First-principles data

Q: What does r2SCAN+rVV10 give for wurtzite AlN with Li on 12.5% of the cation sites and Hf on 25% of the cation sites (stress-free, one quasi-random Al30Hf12Li6N48 cell)?
A: The volume per cation site is 22.90 Å³, the c/a ratio is 1.484 and the mean internal parameter u is 0.4051.

Q: What does r2SCAN+rVV10 give for held-flat layered hexagonal GaN with 6.25% O substituting on the anion sublattice and 2.08% charge-compensating vacancies on the cation sublattice (Ga47N45O3 supercell, zero stress)?
A: The volume per cation site is 22.09 Å³ and the c/a ratio is 1.415.

Q: What does r2SCAN+rVV10 give for Gd-substituted wurtzite AlN (8.33% cation-site substitution) (film orientation (0001), biaxial strain +2%, one Al44Gd4N48 SQS, switching path: uniform, via layered hexagonal) (remark: 4f levels left out)?
A: The volume per cation site (at the transition state) is 20.09 Å³, the c/a ratio (at the transition state) is 1.374 and the calculated band gap (at the transition state) is 2.9 eV.

Task: estimate the r2SCAN+rVV10 result for antipolar Pbca ZrO2 co-doped with 3.12% Al and 3.12% Sc on the cation sublattice and charge-compensated by 1.56% vacancies on the O sublattice (σ = 0, single SQS configuration, Zr30AlScO63).
Answer: volume per cation site 33.46 Å³

Task: estimate the r2SCAN+rVV10 result for tetragonal (P42/nmc) HfO2 with Al on 6.25% of the cation sites and compensating vacancies on 1.56% of the O sites (clamped to the polar phase's (001) plane at 0% biaxial strain, in its own lowest orientation, one quasi-random Hf30Al2O63 cell) (remark: the tetragonal cell is distorted, and is tetragonal only on average).
Answer: volume per cation site 32.97 Å³ and mean in-plane stress (positive if tensile) -0.2 GPa

Task: estimate the r2SCAN+rVV10 result for wz-AlN:Ca,Zr with 8.33% Ca and 8.33% Zr as percentages of all cation sites ((0001) film, εxx = εyy = -3%, single SQS cell (Al40Ca4Zr4N48)).
Answer: volume per cation site 21.63 Å³, c/a ratio 1.660, mean internal parameter u 0.3762 and mean in-plane stress (positive if tensile) -12.3 GPa

Task: estimate the r2SCAN+rVV10 result for Dy-doped, O-deficient tetragonal Hf0.5Zr0.5O2 (P42/nmc) with Dy on 6.25% of cation sites and compensating vacancies on 1.56% of O sites (σ = 0, single SQS configuration, Hf15Zr15Dy2O63).
Answer: volume per cation site 33.43 Å³

Task: estimate the r2SCAN+rVV10 result for polar o-Hf0.5Zr0.5O2 with 3.12% of the cations replaced by Ca and 1.56% of the O sites left vacant as compensation ((111) film, εxx = εyy = +1%, single SQS cell (Zr16Hf15CaO63)).
Answer: volume per cation site 34.07 Å³, mean polar displacement of the anions from their fluorite sites 0.267 Å and mean in-plane stress (positive if tensile) 3.6 GPa